| Compound | Symmetry | System | Theory | Remark | Result |
|---|---|---|---|---|---|
| Au₂Cs₃KP₂ | Pm | - | hybrid DFT (HSE06) | - | heat of formation -0.5 eV per atom |
| VSn3O8 | Immm | - | DFT-PBEsol | doubtful | electron band mass 3.84 m₀ |
| BeCd₂MgSe₃Te | Cm | - | PBEsol+D3 | - | theoretical electronic band gap 1.1 eV |
| HgI₄Sr₂ | R-3m | lattice parameters set to Ca₂HgI₄ values | r2SCAN+rVV10 | without LO-TO splitting | highest-frequency Γ mode without LO–TO splitting 182 cm-1 |
| AlCdInSc | Pmmm | - | revTPSS | - | theoretical electronic band gap 0.0 eV |
| alpha-VIr | Cmmm | -1.5% uniaxial strain along [100] | SG4 | - | wavenumber of the lowest-lying optical phonon at the Brillouin zone centre (negative if imaginary) 123.7 cm-1 |
| FeAu7 | Fm-3m | - | EAM (force field) | not the ground state; without LO-TO splitting | highest-frequency Γ mode without LO–TO splitting 175 cm-1 |
| C₆Si₃Ta₂Ti | P3m1 | - | DFT (r2SCAN) | - | wavenumber of the lowest-lying optical phonon at the Brillouin zone centre (negative if imaginary) 51.43 cm-1 |